{"formula": "Zr5Pt2In4(201) surface", "sg": "Pnnm", "xc": "DFT-r2SCAN", "work function Φ [eV]": 4.10}
{"formula": "Ca2NiSi3(001) surface", "sg": "Pmmn", "case": "spin-paired calculation", "xc": "DFT-PBEsol", "work function Φ [eV]": 2.11}
{"formula": "MgZrRh2(210) surface", "sg": "Fm-3m", "xc": "DFT-r2SCAN", "work function Φ [eV]": 3.64}
{"formula": "NiIrSn2", "sg": "Pnnm", "case": "(011) surface, no spin", "xc": "r2SCAN+rVV10", "work function Φ [eV]": 4.37}
{"formula": "Ni3Al2Si3(11-20) surface", "sg": "R3m", "case": "spin-paired calculation", "xc": "DFT-r2SCAN", "work function Φ [eV]": 4.82}
{"formula": "Ta2W2Co2PbSn", "sg": "Pmma", "case": "(001) surface", "xc": "DFT-r2SCAN", "work function Φ [eV]": 4.15}
{"formula": "Hf3C(10-14) surface", "sg": "R-3m", "xc": "DFT-r2SCAN", "work function Φ [eV]": 4.20}
{"formula": "Mg3Zr2S5(10-10) surface", "sg": "P63/mmc", "xc": "DFT-r2SCAN", "work function Φ [eV]": 3.67}
{"formula": "ScNiB2(111) surface", "sg": "Cmcm", "case": "spin-paired calculation", "xc": "DFT-r2SCAN", "work function Φ [eV]": 4.03}
{"formula": "Ni3Ga3Ge2", "sg": "R-3m", "case": "(11-20) surface, no spin", "xc": "DFT-r2SCAN", "work function Φ [eV]": 4.75}
{"formula": "CoGaGe(102) surface", "sg": "Pnma", "case": "spin-paired calculation", "xc": "DFT-r2SCAN", "work function Φ [eV]": 4.51}
{"formula": "ReCoB4(001) surface", "sg": "Pmma", "case": "spin-paired calculation", "xc": "DFT-PBEsol", "work function Φ [eV]": 4.96}
{"formula": "L10 PdAg(100) surface", "xc": "r2SCAN+rVV10", "work function Φ [eV]": 4.78}
{"formula": "ReB2-type WB2(21-30) surface", "xc": "DFT-r2SCAN", "work function Φ [eV]": 4.42}
{"formula": "Ba2Zr2CdAl7(0001) surface", "sg": "P-3m1", "xc": "DFT-r2SCAN", "work function Φ [eV]": 2.38}
{"formula": "V4Mo3Tc(021) surface", "sg": "Pmmm", "xc": "DFT-r2SCAN", "work function Φ [eV]": 4.20}
{"formula": "BaCu4Ag(201) surface", "sg": "Cmmm", "xc": "DFT-r2SCAN", "work function Φ [eV]": 2.89}
{"formula": "Zr3In(211) surface", "sg": "Pm-3n", "xc": "DFT-r2SCAN", "work function Φ [eV]": 3.73}
{"formula": "Ti3Si2(111) surface", "sg": "P4/mbm", "xc": "DFT-r2SCAN", "work function Φ [eV]": 4.24}
{"formula": "Zr3CN2(10-12) surface", "sg": "P63/mmc", "xc": "DFT-r2SCAN", "work function Φ [eV]": 3.48}
{"formula": "WMo2C2O2", "sg": "R-3m", "case": "(0001) surface", "xc": "DFT-r2SCAN", "work function Φ [eV]": 7.19}
{"formula": "L21 Ru2NbAl(100) surface", "xc": "DFT-r2SCAN", "work function Φ [eV]": 3.60}
{"formula": "VB2", "sg": "C2/m", "case": "(001) surface", "xc": "DFT-r2SCAN", "work function Φ [eV]": 6.51, "measured": "VB2 (P6/mmm): work function = 3.95 eV (Richardson work function, thermionic emission)"}
{"formula": "Sc2SbS(210) surface", "sg": "Pnma", "xc": "DFT-r2SCAN", "work function Φ [eV]": 3.55}
{"formula": "La6Ni2Bi(010) surface", "sg": "Immm", "case": "spin-paired calculation", "xc": "DFT-r2SCAN", "work function Φ [eV]": 2.73}
{"formula": "Ti5Si3C(21-32) surface", "sg": "P63/mcm", "xc": "DFT-r2SCAN", "work function Φ [eV]": 3.69}
{"formula": "TaCuGa2", "sg": "P4/mmm", "case": "(111) surface", "xc": "DFT-r2SCAN", "work function Φ [eV]": 4.68}
{"formula": "SrRhAl2(010) surface", "sg": "Cmcm", "xc": "DFT-r2SCAN", "work function Φ [eV]": 2.03}
{"formula": "NiGaSn", "sg": "R-3m", "case": "(0001) surface, no spin", "xc": "DFT-r2SCAN", "work function Φ [eV]": 4.47}
{"formula": "CuSbTe(201) surface", "sg": "Pnma", "xc": "DFT-r2SCAN", "work function Φ [eV]": 4.52}
{"formula": "Mn2Co2Ni2SnGe", "sg": "R-3m", "case": "(0001) surface", "xc": "DFT-r2SCAN", "work function Φ [eV]": 4.68}
{"formula": "MnRhPdIn(001) surface", "sg": "P21/m", "xc": "DFT-r2SCAN", "work function Φ [eV]": 4.62}